r²SCAN+rVV10 run on polar orthorhombic (Pca21) HfO2 with Zr on 25% of the cation sites, with the dopants filling adjacent cation planes in turn, normal to the polar phase's c axis, stress-free, Hf24Zr8O64 cell, uniform polarization reversal through the tetragonal structure finished: mean anion–cation relative displacement = 0.572 Å, effective anion charge averaged over the switching path = -1.95 e
r²SCAN+rVV10 run on FE-phase HfO2 (Pca21) with [Al] = 6.25% of cation sites, compensating [V_O] = 1.56% of O sites and the dopants filling consecutive cation c-planes one by one, stress: 0, cell: Hf30Al2O63, polarization switching: homogeneous, path: via tetragonal (remark: the tetragonal structure is distorted) finished: mean anion–cation relative displacement = 0.501 Å, effective anion charge averaged over the switching path = -1.94 e
r²SCAN+rVV10 run on Gd,Ti-codoped polar orthorhombic (Pca2_1) HfO2 with Gd on 6.25% and Ti on 3.12% of the cation sites and compensating vacancies on 1.56% of the O sites, zero stress, one Hf29Gd2TiO63 SQS supercell, coherent switching, oxygen moving across the cation planes, Pbcm pathway finished: mean anion–cation relative displacement = 0.709 Å, effective anion charge averaged over the switching path = -2.04 e
r²SCAN+rVV10 run on ZrO2:(Sc,F) in the polar Pca2₁ phase, 12.5% cation-site Sc and 6.25% anion-site F, all stresses relaxed to zero, one SQS model Zr28Sc4O60F4, homogeneous (not domain-wall) switching with polar and spacer layers swapped finished: mean anion–cation relative displacement = 0.555 Å, effective anion charge averaged over the switching path = -1.90 e